Computed values

A C atom (bonded to H and 2 C, and to 2 Ru of the surface; one of 3 alike) of intact adsorbed Mo(C6H6)2 on pristine ruthenium (0001) substrate (θ = 0.99 nm⁻²) was studied in r²SCAN ΔSCF on r²SCAN+rVV10 geometries (remark: not checked against measurements; partly dissociated, with a bond stretched by over 18%; at best metastable, as a reacted form is lower), where its core-level C 1s binding-energy shift (relative to C bonded to H, 2 C and Mo in gaseous Mo(C6H6)2, after adding the adsorbate-free surface's work function) equals -0.09 eV, its initial-state part of the C 1s shift (relative to C bonded to H, 2 C and Mo in gaseous Mo(C6H6)2, after adding the adsorbate-free surface's work function) equals 2.41 eV and its final-state (screening) part of the C 1s shift (relative to C bonded to H, 2 C and Mo in gaseous Mo(C6H6)2, after adding the adsorbate-free surface's work function) equals -2.50 eV. Within r²SCAN+rVV10, Ru(EtCp)2 adsorbed on Ge(100)-(2×1), with one H on each dimer atom (adsorbed as the whole molecule, 0.78 per square nanometre) is found to have a distortion energy of the surface on adsorption of 0.01 eV, an adsorbate strain energy (distortion/interaction analysis) of 0.05 eV, an interaction energy (E_int) of the distorted fragments, adsorbate and surface of -0.67 eV and a dispersion component of the adsorption energy from the nonlocal correlation functional of -0.55 eV. Within hybrid DFT (HSE06), a zirconium-for-silicon substitution in low quartz (SiO2) (μ_tot(q = 0) = 0 μB, μ_tot(q = -1) = 1 μB) (remark: the same atoms are lower as another defect; from an extrapolated curve; such values missed their lab check) is found to have a structural relaxation energy of the q = -1 state from the atomic positions of the q = 0 state of 1.59 eV and a HR factor, q = -1, starting at the q = 0 geometry of 50. Within LC-ωPBE-D3(BJ)/SMD//B3LYP-D4, the reaction in which HF cleaves the Zr–N bond of ZrF3-NHZr(OH)3, a model fragment of an oxidised zirconium nitride surface, in an aqueous medium (with 3 extra explicit water molecules and 1 M etchant, route where the new group first attaches to the metal) (remark: this method missed its lab check; includes the metal's uptake of water; the metal may hold too few waters; forms with a further bridge, which can be much lower, were left out) is found to have a free energy of the pre-reaction complex with respect to the isolated reactants at 25 °C of -158.0 kJ mol⁻¹, a free energy of the Zr–F bond-forming transition state TS1 relative to the isolated reactants at 25 °C of -127.4 kJ mol⁻¹, an intermediate free energy referenced to the free reactants (bond not yet broken, entering group other than water bonded to the metal, 25 °C) of -214.8 kJ mol⁻¹, a ΔG‡(TS2) with respect to the separated reactants for Zr–N bond scission at 25 °C of -150.5 kJ mol⁻¹ and a Gibbs energy ΔG of the post-reactive complex relative to the reactants at infinite separation (25 °C) of -249.0 kJ mol⁻¹. One Kr atom in hydrogenated amorphous silicon nitride (SiN:H) with 20% H (modelled as Si44N62H26) (at one cell's lowest site, centred 3.13 Å from the nearest atom of the undisturbed glass, closest contact Kr to H 3.13 Å, at rest) was studied in r²SCAN+rVV10 (remark: the glass is a bond-switching model), where its highest harmonic frequency of the guest (host atoms fixed) equals 50 cm-1 and its harmonic wavenumber ν̃ of the 2nd highest guest mode in a rigid glass matrix equals 30 cm-1. the reaction RhCp(CO)2* → Rh(cyclo[CCHCHCHCH])(CO)2* + H* on Si-terminated MnP-type RhSi(011) (axes b < a < c) was studied in rev-vdW-DF2 (remark: this method puts whole depositions too far uphill), where its reaction energy for separately adsorbed reactants and products equals -0.40 eV. A cobalt-for-indium substitution in ZnInGaO4 [R3m] (ordered structure, neutral defect, directionally averaged) was studied in PBEsol (partly with r²SCAN force constants) + T-matrix and Boltzmann transport (remark: the same calculation in r2SCAN missed its lab check; the real, disordered material conducts heat much less well), where its defect density threshold for 10% suppression of κ_ph at T = 300 K equals 1.4e+20 cm⁻³. the aqueous cleavage of the Si-N bond of Si(NHSiH3)2(OH)-NHSiH3 (a cluster model of silicon nitride) by H2PO4⁻ (3 further explicit waters, etchant at 1 mol/L, associative path) was studied in r²SCAN-D4/SMD//B3LYP-D4 (remark: this method missed its lab check; ωB97M-V's Si-N barriers are far below those from measured etch rates), where its maximum Gibbs energy rise from the reactants or any minimum to a later transition state at 25 °C equals 45.9 kJ mol⁻¹ and its log10 k (Eyring, per bond, k in s⁻¹, 25 °C, 1 M etchant) equals 4.8. Within B2GP-PLYP-D3(BJ)//ωB97X-D3(BJ), the reaction PtO2(g) + e⁻ → PtO⁻(g) + O(g) (remark: not checked against measurements) is found to have a 0 K thermochemical threshold energy of 3.33 eV. the gas-phase dissociative electron attachment e⁻ + SiMe3Et → SiMe3 + C2H5⁻ was studied in ωB97M-V//ωB97X-D3(BJ) (remark: not checked against measurements), where its 0 K thermochemical threshold energy equals 4.08 eV. Within ωB97M-V//ωB97X-D3(BJ), the gas-phase dissociation SiMe2F(NHSiMe3)⁺ → SiMe2F + NHSiMe3⁺ (rearranged) (remark: not checked against measurements) is found to have an E_diss at 0 K of 2.22 eV. Within HSE06 + Boltzmann transport with a constant mean free path, CsCl-type YAu (r2SCAN lattice parameters and atomic positions) (remark: the same calculation in r2SCAN missed its lab check) is found to have an ordinary Hall coefficient for ω_cτ ≪ 1 at 295 K (R_H < 0 for electrons) of 0.520 ×10⁻¹⁰ m³/C. Within DFT (PBEsol), wurtzite Al0.67Sc0.33N with Gd on 12.5% of the cation sites (stress-free, one quasi-random Al26Sc16Gd6N48 cell) is found to have a basal-plane static dielectric constant at fixed strain of 11.16 and an ε_33^S (static) of 16.03. Within transition-state theory on r²SCAN+rVV10, the reaction Mo(MeCp)(CO)2(NO) → Mo(MeCp)(CO)(NO)* + CO* (Mo(MeCp)(CO)2(NO) = dicarbonyl(methylcyclopentadienyl)(nitrosyl)molybdenum) on bare Co(0001) (0.84 nm² cell, gas at 10 Pa) (remark: this method missed its lab check on sticking probabilities; a higher saddle may lie on the way) is found to have a log10(A / s⁻¹) for the reaction from the adsorbed state at 250 °C of 13.2 and a log10 k_fwd (k_fwd in s⁻¹, adsorbed reactant) at 250 °C of 9.6. Within r²SCAN+rVV10, HfO2, tetragonal, S.G. P42/nmc, cation sites 3.12% Al and 3.12% Ta (0 GPa, Hf30AlTaO64 quasirandom supercell, single configuration) (remark: the tetragonal cell is distorted, and is tetragonal only on average) is found to have an effective coordination number around Al of 4.0, an average bond length of Al of 1.813 angstrom, an effective coordination number around Hf of 6.4, an average bond length of Hf of 2.122 angstrom, an effective coordination number around Ta of 5.4 and an average bond length of Ta of 1.976 angstrom. Within hybrid DFT (HSE06), B on O's site in YAG (Y3Al5O12) [Ia-3d] (remark: this charge state isn't settled) is found to have a nearest-neighbour B–O distance, charge state +1 of 1.56 angstrom, a displacement of B from the lattice site in charge state +1 of 1.35 angstrom, a nearest-neighbour B–O distance, charge state 0 of 1.66 angstrom, a displacement of B from the lattice site in charge state 0 of 0.67 angstrom, a nearest-neighbour B–Al distance, charge state -1 of 1.96 angstrom and a displacement of B from the lattice site in charge state -1 of 0.17 angstrom. the gas-phase reaction [GeCl2]2 → 2 GeCl2 was studied in a collision-limit estimate on PBE0-D3(BJ) (remark: not checked against measurements), where its log10 of an upper bound on the high-pressure rate constant in s⁻¹ at 200 °C equals 9.4, its log10 of an upper bound on the high-pressure rate constant in s⁻¹ at 300 °C equals 10.9 and its log10 of an upper bound on the high-pressure rate constant in s⁻¹ at 400 °C equals 12.0. Within rev-vdW-DF2, CH2CHOH_ads on tungsten (110) is found to have a d_min(C–W), adsorbate C to surface W of 2.17 angstrom, a d_min(H–W), adsorbate H to surface W of 2.06 angstrom, a d_min(O–W), adsorbate O to surface W of 2.27 angstrom, a longest carbon-hydrogen bond length in the adsorbate of 1.16 angstrom, a d(C–C) in the adsorbate of 1.51 angstrom and a d_C–O of the adsorbed species of 1.48 angstrom. The initial uptake of MoO2Cl2 after the inhibitor aniline (100 Pa; a layer with a one-molecule gap in each cell wherever it stays) on bare Mo(110) versus 4H-SiC(0001), with one H on each top Si atom (precursor at 10 Pa) was studied in transition-state theory on rev-vdW-DF2//r²SCAN+rVV10 (no better than guessing on published processes) (remark: this method missed its lab check on sticking probabilities; first steps on ideal surfaces, not a film's selectivity; this approach missed its lab check on selectivity; uptake on Mo(110) may be too high), where its log10 of the uptake rate on Mo(110) over that on H-terminated SiC (250 °C) equals 13.7. gaseous SbO2(OH)⁻ (doublet, anion of: hydroxodioxoantimony) was studied in ωB97X-D3(BJ), where its Hirshfeld atomic charge of Sb equals 0.38 e, its Hirshfeld charge of the least positive terminal O on the central Sb equals -0.56 e, its highest Hirshfeld charge on a terminal O atom bonded to the central Sb equals -0.53 e, its Hirshfeld charge on the OH ligand equals -0.29 e, its Hirshfeld spin population on the Sb atom equals 0.34 and its lowest spin population from Hirshfeld analysis for a terminal oxygen attached to the antimony centre equals 0.27. Mg on Zn's site in wurtzite ZnO [P63mc] (neutral, 1e20 defects/cm³, averaged over directions) was studied in HSE06 (partly with r²SCAN force constants) + T-matrix and Boltzmann transport (remark: the same calculation in r2SCAN missed its lab check), where its phonon thermal conductivity at 300 K with mean free paths limited to 20 nm by boundary scattering equals 10.2 W/m·K, its phonon thermal conductivity at 300 K with mean free paths limited to 100 nm by boundary scattering equals 20.3 W/m·K and its phonon thermal conductivity at 300 K with mean free paths limited to 1000 nm by boundary scattering equals 35.3 W/m·K. Within DFT (PBEsol), HfO2, tetragonal, S.G. P42/nmc, 6.25% of cation sites occupied by Si (epitaxially strained to the (111) plane of the polar phase at +1% biaxial strain, in its own lowest-energy orientation, single Hf30Si2O64 SQS) (remark: the same calculation in r2SCAN+rVV10 missed its lab check; the tetragonal cell is distorted, and is tetragonal only on average) is found to have a mean strain-clamped static permittivity, electronic plus ionic of 36.1, an out-of-plane static permittivity at fixed strain, fourfold axis about 55° from the film normal of 50.2, a lowest principal static dielectric constant at constant strain of 21.8, a middle eigenvalue of the static dielectric tensor at fixed strain of 32.2 and a greatest principal value of the static relative permittivity tensor at zero strain change of 54.1. Within r²SCAN on HSE06 geometries, a phosphorus-for-oxygen substitution in m-HfO2 (charge 0, spin 1/2, on the O site with 3 Hf at a mean 2.08 Å, about C1 symmetry, nucleus: O with 3 Hf at 2.06 to 2.17 Å, 2.59 Å from the atom with the most spin) (remark: this charge is never the stable one) is found to have a ∫(ρ↑ − ρ↓) dV over the atom's Voronoi cell of 0.038 electrons. Within scalar-relativistic r²SCAN, a free pair of neutral molybdenum atoms (head-on approach along the lowest potential curve found, at the stated c.m. energy) (remark: not checked against measurements) is found to have a distance of closest approach r_0 at E = 1000 eV of 0.671 angstrom and a distance of closest approach r_0 at E = 3000 eV of 0.4756 angstrom. A vacancy–lithium defect pair (V_{Si}–Li_{i}) in Si (μ_tot(q = 0) = 3 μB, μ_tot(q = -1) = 2 μB) was studied in HSE06 + one-dimensional multiphonon theory (remark: the spin is unsure; the carrier changes its orbital on the way; from an extrapolated curve; other routes probably dominate; such values missed their lab check badly, and real capture can be far faster), where its direct NMP hole capture cross section, 300 K, charge state -1 equals 6.6e-20 cm², its direct NMP hole capture cross section, 150 K, charge state -1 equals 9.2e-22 cm², its direct NMP hole capture cross section, 450 K, charge state -1 equals 1.2e-18 cm², its hole capture coefficient C_p at 300 K by direct multiphonon capture, initial charge state -1 equals 1e-12 cm³/s and its apparent activation energy E_σ for hole capture at charge -1, from the cross-section near 300 K equals 0.18 eV. an isolated neutral Al–Co atom pair (spin-polarized (unrestricted), lowest state found) was studied in scalar-relativistic CCSD(T) (remark: unlike r2SCAN's), where its N_α − N_β at R = 1 Å equals 2 and its N_α − N_β at R = 1.4 Å equals 0.00. Within r²SCAN+rVV10, near-interfacial V_O in an amorphous SiO2/InGaZnO4 bilayer, both layers amorphous (0.8 Å into the amorphous InGaZnO4 from interface 1, total charge 0, reaction: among the atoms of the O vacancy + H2, a step that breaks Ga-H, In-O, In-O, In-Si and O-H and forms Ga-H, In-O, In-O and Si-H) (remark: one path at one site in one model; a more direct path may be much lower; not checked against measurements) is found to have an activation energy of the forward reaction of 1.34 eV and a reverse energy barrier of 1.60 eV. Within DFT-LDA, germanium-doped Hf0.5Zr0.5O2 in the polar Pca2_1 phase, Ge on 3.12% of cation sites (zero external stress, one special quasi-random Zr16Hf15GeO64 cell, domain-wall-free switching with interchange of the spacer and polar layers) (remark: not checked against measurements; the band's highest image may be no saddle; another path to the same state is lower) is found to have a ΔE_sw (switching barrier) of 122.7 meV per formula unit. An arsenic-for-nitrogen substitution in AlN (charge +2, spin 1, about Cs symmetry, nucleus: N with 4 Al at 1.85 to 1.90 Å, 3.02 Å from the atom with the most spin) was studied in r²SCAN on HSE06 geometries (remark: in a test radical the isotropic part was over 25% off the all-electron value), where its a_iso(¹⁴N) equals 4.46 MHz and its b(¹⁴N) in A∥ = a + 2b equals 2.16 MHz. The etch step (*Ge)2(*SiH)GeH + Br(g) → (*Ge)2(*SiH)Ge• + HBr(g) (Br• taking H) on H-terminated Si0.5Ge0.5(100)-(2×1) with one H per dimer atom (1.22 nm² supercell) was studied in HSE06-D3(BJ)//r²SCAN+rVV10 with a CCSD(T) cluster correction (remark: not checked against measurements; one random arrangement of the alloy), where its energy required to desorb the volatile reaction product equals 0.19 eV. Within r²SCAN+rVV10, the reaction C4H9S* → C4H8 + SH* at a full inhibitor layer of butanethiol (bound by BuSH + OH* → C4H9S* + H2O; 4.1 per nm²) on a-MoO3 with 4.1 OH/nm² (Mo native oxide model) (1.46 nm² surface unit cell) (remark: its electronic state is in doubt; may be too low, as electrons probably enter the slab's coarsely sampled conduction band; one patch of a glass that a learned potential made) is found to have a transition-state Bader charge of the reacting S atom of -0.08 e and a transition-state Bader charge of the reacting H atom of 0.09 e. Within DFT (r2SCAN), an O atom (bonded to 3 Ga; 3.16 Å from the defect) (the higher in shift of 2 such) at interstitial H (charge +1; as a hydroxyl; nearest metals Ga at 2.5 Å, Ga at 2.5 Å, Zn at 2.6 Å, Zn at 2.9 Å and Ga at 3.1 Å) in amorphous oxide of Ga and Zn in the atomic ratio 5:1 (remark: not checked against measurements; a learned potential made the glass; without the cell's charged background, about 0.2 eV higher per unit of positive charge; with the core hole its sign may differ) is found to have a ΔE_B(O 1s, initial state) with respect to the pristine-film O average of 0.27 eV and an initial-state O 1s core-level binding energy shift relative to the same atom in the defect-free structure of 0.23 eV.